rhombohedral diarsenic triselenide in No. 166 | r2SCAN+rVV10 | shear modulus: 26 GPa | Young's modulus: 64 GPa [measured: As2Se3 (amorphous): shear modulus 7 GPa (solid-like (unrelaxed) modulus of the glass); As2Se3 (amorphous, glass): Young's modulus 18.3 GPa]
orthorhombic NiMnGe | DFT-r2SCAN | shear modulus: 52 GPa | Young's modulus: 137 GPa
K3Mg3Co5Te4O24 in P312, no spin | r2SCAN+rVV10 | shear modulus: 32 GPa | Young's modulus: 81.1 GPa
NiAs-type SnIr | DFT-r2SCAN | shear modulus: 63 GPa | Young's modulus: 169 GPa
tetragonal beryllium difluoride in No. 122 | DFT-r2SCAN | shear modulus: 16 GPa | Young's modulus: 34 GPa
rhombohedral Mn3TiHfSiH3 in No. 160 | DFT-PBEsol | shear modulus: 103 GPa | Young's modulus: 263 GPa
monoclinic BeCo6Si12 in No. 8 | DFT-r2SCAN | shear modulus: 81 GPa | Young's modulus: 212 GPa
tetragonal Al5KP4Te2 in No. 119 | DFT-r2SCAN | shear modulus: 31.7 GPa | Young's modulus: 80.1 GPa